{"compound": "AlIn2GaTeSeS2", "space_group": "Pm", "method": "AM05", "remark": "doubtful: the cell and its end members may not have kept one structure", "ΔE_mix vs. Pm In₃GaTeSeS₂ and Pm Al₃GaTeSeS₂ [meV/atom]": 15.50}